Simulation summary

Hg2PdF8 (C2/m) by HSE06 => calculated lowest direct bandgap 3.32 eV, calculated E$_{gap}$ with SO coupling 3.16 eV, calculated SOC-corrected minimum direct gap 3.23 eV
MnCrGeF6 (Cc) by r2SCAN+U => m$_{e}$* at 7° from [101] 2.8 m_0, m$_{e}$*[010] 3.9 m_0, m$_{e}$* at 24° from [10$\bar{1}$] 7.6 m_0
Al$_{12}$NiLa$_{4}$ (Im$\bar{3}$m) by r2SCAN => ⟨q$_{Bader}$⟩(La) 1.02 e, ⟨q$_{Bader}$⟩(Ni) -1.93 e, ⟨q$_{Bader}$⟩(Al) -0.18 e
SnHf$_{3}$ (P6$_{3}$/mmc) by r2SCAN => interband contribution to ε$_{2}$ at 3 eV 13, interband contribution to ε$_{2}$ at 5 eV 11
Hf3ZrZn4 (P4/mmm) by r2SCAN => formation energy per atom -0.26 eV per atom
TiPaScO$_{6}$ (P$\bar{3}$1c) by r2SCAN shifted to the HSE06 gap => long-wavelength refractive index 2.18, high-frequency dielectric constant 4.77, real part of the complex refractive index at 589 nm 2.25, static electronic birefringence 0.039, optical anisotropy Δn (589 nm) 0.040, Abbe number V$_{d}$ 25
Al$_{3}$Pd$_{2}$CoHf$_{3}$ (P$\bar{6}$2m) by r2SCAN => nearest-neighbour bond length d(Co–Al) 2.45 angstrom, nearest-neighbour bond length d(Pd–Al) 2.72 angstrom, nearest-neighbour bond length d(Hf–Co) 2.78 angstrom
YCu2ScO4 (P-3m1) by r2SCAN with spin–orbit coupling => electronic band gap at the r2SCAN+SOC level 2.65 eV
In$_{5}$Ru$_{4}$La$_{9}$ (I4/mmm) by r2SCAN => interband contribution to ε$_{2}$ at 3 eV 16, interband contribution to ε$_{2}$ at 5 eV 6.4
CrFeP (Pnma) by r2SCAN => electric field gradient V$_{zz}$ at P 2.13 ×10²¹ V/m², P-site field-gradient asymmetry parameter 0.97
double perovskite MoMnSr$_{2}$O$_{6}$ (P2$_{1}$/c) by r2SCAN+U => electric field gradient V$_{zz}$ at Sr -3.84 ×10²¹ V/m², Sr-site field-gradient asymmetry parameter 0.70, Sr NQCC (absolute value) 28.3 MHz, highest-frequency Sr NQR line 4.53 MHz, electric field gradient V$_{zz}$ at Mn 0.45 ×10²¹ V/m², Mn-site field-gradient asymmetry parameter 0.34
MgBa$_{2}$F$_{6}$ (P2$_{1}$/c) by r2SCAN shifted to the HSE06 gap => direct absorption edge (α = 1 μm⁻¹) 9.25 eV, calculated onset–gap separation (E$_{onset}$ − E$_{gap}$) 0.15 eV, direct absorption edge (α = 10 μm⁻¹) 9.93 eV, α$_{dir}$(589 nm) 0.00 per μm, ideal PCE at 0.5 μm absorber thickness (direct transitions only) 0.0 %